According to r2SCAN meta-GGA, Mo dissolved in IrSi (Pnma, #62) (Δμ_i ≤ 0 and vacancy E_f ≥ 0 as the only bounds on the rich limits, no limits from other compounds) (remark: this method missed its lab check; this route is in doubt) has an activation energy for Ir-vacancy-mediated diffusion at equilibrium under Ir-rich conditions, referenced to the most stable site of 4.91 eV and an equilibrium activation energy for diffusion by the Ir vacancy mechanism, relative to its most stable site (Si-rich limit) of 3.06 eV.
At the r2SCAN meta-GGA level, Ge dissolved in IrO2 (P4_2/mnm, #136) (Δμ_i ≤ 0 and vacancy E_f ≥ 0 as the only bounds on the rich limits, no limits from other compounds) (remark: this method missed its lab check) shows an activation energy for Ir-vacancy-mediated diffusion at equilibrium under Ir-rich conditions, referenced to the most stable site of 8.77 eV and an equilibrium activation energy for diffusion by the Ir vacancy mechanism, relative to its most stable site (O-rich limit) of 5.91 eV.